{"compound": "ordered SnS₁.₅Se₀.₅", "space_group": "Pmc2₁", "method": "LDA", "electron band mass [m₀]": 0.29}